First-principles data

[r²SCAN+U, scaled to measurement] monoclinic TlZnAsO4 (P21, No. 4): photoluminescence (PL) emission energy of divalent manganese from r2SCAN with a Hubbard U correction = 2.24 eV
[r²SCAN+U, scaled to measurement] wurtsalt ZnZrN2 (P3m1, No. 156): photoluminescence (PL) emission energy of divalent manganese from r2SCAN with a Hubbard U correction = 1.88 eV
[r²SCAN+U, scaled to measurement] orthorhombic Zn2AlO2N (Cmc21, No. 36): photoluminescence (PL) emission energy of divalent manganese from r2SCAN with a Hubbard U correction = 2.39 eV
[r²SCAN+U, scaled to measurement] Ca4ZnO5 (R-3m), ion: Mn2+, site: Ca: photoluminescence (PL) emission energy of divalent manganese from r2SCAN with a Hubbard U correction = 1.755 eV
[r²SCAN+U, scaled to measurement] tetragonal Ca3Al2O6 (I4/mmm, No. 139): photoluminescence (PL) emission energy of divalent manganese from r2SCAN with a Hubbard U correction = 1.63 eV
[r²SCAN+U, scaled to measurement] monoclinic Ca2Ti3O8 (C2/m, No. 12): photoluminescence (PL) emission energy of divalent manganese from r2SCAN with a Hubbard U correction = 1.80 eV
[r²SCAN+U, scaled to measurement] orthorhombic Ca2Ga2O2Se3 (Pnma, No. 62), ion: Mn2+: photoluminescence (PL) emission energy of divalent manganese from r2SCAN with a Hubbard U correction = 1.88 eV
[r²SCAN+U, scaled to measurement] tetragonal ordered Mg0.8Zn0.2O (I4/m, No. 87), ion: Mn2+, site: Mg: photoluminescence (PL) emission energy of divalent manganese from r2SCAN with a Hubbard U correction = 1.681 eV
[r²SCAN+U, scaled to measurement] wurtzite ZnS: photoluminescence (PL) emission energy of divalent manganese from r2SCAN with a Hubbard U correction = 2.21 eV
[r²SCAN+U, scaled to measurement] ilmenite-type MgGeO3 (R-3, No. 148): photoluminescence (PL) emission energy of divalent manganese from r2SCAN with a Hubbard U correction = 1.82 eV
[r²SCAN+U, scaled to measurement] MgCd2S3 (Cmc21): photoluminescence (PL) emission energy of divalent manganese from r2SCAN with a Hubbard U correction = 2.29 eV
[r²SCAN+U, scaled to measurement] Zn3In2F8 (R-3m): photoluminescence (PL) emission energy of divalent manganese from r2SCAN with a Hubbard U correction = 2.00 eV